Computed values

CaAg(010) on hexagonal MoS2(0001) / r2SCAN+rVV10 with HSE06 band edges (remark: this method failed a lab check: a barrier's change between two metals on one substrate) / electron injection barrier 0.44 eV / hole injection barrier 1.00 eV